Calculated properties

We ran DFT-r2SCAN on Ta3O7F in Cmmm, no. 65 and found that its mean Bader basin volume (Ta) is 8.9 Å³, its mean Bader basin volume (O) is 13.5 Å³ and its mean Bader basin volume (F) is 12.6 Å³.

When SrMgAlSn2 in I-4m2, no. 119 is calculated with DFT-r2SCAN, the permittivity at 633 nm (ε1) is 4.7 and the permittivity at 633 nm (ε2) is 21.

When CsAgCdBr4 in P2_1/m, no. 11 is calculated with DFT-HSE06, the theoretical band gap is 3.3 eV.

When PtAu2F8 in P-1, no. 2 is calculated with r²SCAN+rVV10 shifted to the HSE06 gap, the refractive index at long wavelengths is 2.34, the electronic permittivity is 5.47, the refractive index at 589 nm is 1.99, the birefringence at long wavelengths is 0.818, the birefringence at 589 nm is 1.601 and the onset of direct absorption at 1 per μm is 1.42 eV.

We ran r²SCAN+SOC on Rb2SnIBr5 in I4mm, no. 107 and found that its valence spin splitting is 0.00 meV, its valence spin splitting coefficient α is 0.06 eV Å, its conduction spin splitting is 0.00 meV and its conduction spin splitting coefficient α is 0.12 eV Å.

We ran r²SCAN+U+rVV10 on CuW2Cl10 in P-1, no. 2 and found that its electrons per atom (filled shells, Cu 3d) is 9.4, its band centre from the valence band top (filled shells, Cu 3d) is -2.71 eV, its electrons per atom (filled shells, W 5d) is 4.2, its electrons per atom (filled shells, Cl 3p) is 5.4 and its band centre from the valence band top (filled shells, Cl 3p) is -3.32 eV.

We ran DFT-r2SCAN on Sc3AuZn2 in P4/mmm, no. 123 (remark: metallic, and in good metals electrons carry most of the heat) and found that its bulk over shear modulus is 1.86, its longitudinal sound speed is 4.79 km/s, its transverse sound speed is 2.68 km/s, its mean sound speed is 2.98 km/s, its Debye temperature is 334 K and its minimum lattice thermal conductivity is 0.80 W/(m K).

We ran DFT-r2SCAN on RbGd(SeO4)2 in C2/m, no. 12 and found that its formation energy is -1.7 eV/atom.

We ran DFT-r2SCAN on zinc disulfate in P-1, no. 2 and found that its elastic constant (C24) is -2.1 GPa, its elastic constant (C25) is -0.6 GPa, its elastic constant (C26) is -12.8 GPa, its elastic constant (C34) is -3.4 GPa, its elastic constant (C35) is -6.0 GPa and its elastic constant (C36) is -16.2 GPa.

When CoV5(PO4)6 in P1 is calculated with r²SCAN+U, the bulk over shear modulus is 3.46, the longitudinal sound speed is 7.48 km/s, the transverse sound speed is 3.42 km/s, the mean sound speed is 3.85 km/s, the Debye temperature is 502 K and the minimum lattice thermal conductivity is 1.5 W/(m K).

When DyNiAl2 in Cmcm is calculated with DFT-r2SCAN, the bulk modulus is 99 GPa.

We ran DFT-r2SCAN on magnesium metaphosphate in C2/c, no. 15 and found that its electron effective mass is 0.51 m_e.